Calculated properties

## 3R-Nb2CS2, free-standing 2D crystal, layer count 1
vdW-DF-C09 results
E_vac − EF: 5.53 eV

## alpha-argentic fluoride, free-standing 2D crystal, thickness of 2 layers
vdW-DF results
E_vac − EF: 7.41 eV

## CsCl-type AuLu, (1 1 0) slab, 12.3-Å-thick slab
DFT-r2SCAN results
E_vac − EF: 3.62 eV

## SnNiTi2 [Ama2], (1 0 0) slab, 6.8-Å-thick slab
PW91 results
E_vac − EF: 3.83 eV

## Pd2Ca2Ge [Fdd2], (1 0 0) slab, 7.4-Å-thick slab
DFT-PBE results
E_vac − EF: 3.46 eV

## Mo2W2Ta [I4/mmm], (1 1 0) slab, 9.0-Å-thick slab
DFT-PBEsol results
E_vac − EF: 4.40 eV

## B2CTe [R3m], free-standing 2D crystal, thickness of 3 layers
DFT (LDA) results
remark: doubtful
E_vac − EF: 4.58 eV

## Zn (zinc metal), (10-10) slab, with a thickness of about 11 Å
DFT-PBEsol results
E_vac − EF: 4.39 eV

## 1H-AlCaSi, (11-20) slab, 6.3-Å-thick slab
DFT-PBEsol results
E_vac − EF: 4.04 eV

## Ru2NbTi [P4/mmm], (1 1 0) slab, 6.5-Å-thick slab
DFT-PBEsol results
E_vac − EF: 4.61 eV

## TaZrN2 [P-3m1], (10-10) slab, 5.2-Å-thick slab
DFT-PBEsol results
E_vac − EF: 3.97 eV

## C40 CrSi2 [P6222], (0001) surface, 6.4 Å film
DFT-PBE results
remark: doubtful
E_vac − EF: 4.27 eV
experimental value: CrSi2 (P6222): work function = 3.78 eV